First-principles data

D019 WIr3 in P63/mmc, (0001) surface, 8.8 Å film
functional: r²SCAN
E$_{vac}$ − E$_F$: 5.38 eV

aluminum (Al), (111) surface plane, 18.7 Å thin film
functional: DFT-LDA
E$_{vac}$ − E$_F$: 4.24 eV
experiment: work function 4.25 eV (single crystal, (111) face, clean surface)

orthorhombic MoW$_2$Si$_6$ in C222, (001) surface plane, 6.6 Å thin film
functional: HSEsol
E$_{vac}$ − E$_F$: 4.43 eV

orthorhombic ScLa$_3$ in Imm2, (100) surface plane, 7.2 Å thin film
functional: optB88-vdW
E$_{vac}$ − E$_F$: 2.96 eV

rock-salt ZnO in Fm-3m, (110) surface, 9.2 Å film
functional: GGA-PBE
E$_{vac}$ − E$_F$: 5.22 eV
experiment: ZnO (P63mc): work function 4.65 eV

tetragonal TlNi$_2$S$_2$ in I4/mmm, (101) surface plane, 3.6 Å thin film
functional: GGA-PBEsol
E$_{vac}$ − E$_F$: 4.70 eV

Fe2Co2Ni in C2/m, (001) surface, 16.4 Å film
functional: GGA-PBE
E$_{vac}$ − E$_F$: 4.14 eV

hexagonal PtRu in P$\bar{6}$m2, (11$\bar{2}$0) surface plane, 8.2 Å thin film
functional: r²SCAN
E$_{vac}$ − E$_F$: 4.99 eV

monoclinic tungsten diarsenide (WAs$_2$) in C2/m, (100) surface plane, 4.0 Å thin film
functional: GGA-PBE
E$_{vac}$ − E$_F$: 4.50 eV

Ni2ZnGa, (110) film, about 8 Å thick, with In for the outermost Ga
functional: GGA-PBEsol
E$_{vac}$ − E$_F$: 4.49 eV

orthorhombic WVN$_2$ in Imm2, (100) surface plane, 8.5 Å thin film
functional: GGA-PBE
E$_{vac}$ − E$_F$: 4.46 eV

zirconium carbide (ZrC), (001) film, thickness ~9 Å, Hf replacing the outermost Zr atoms
functional: RPBE
E$_{vac}$ − E$_F$: 3.72 eV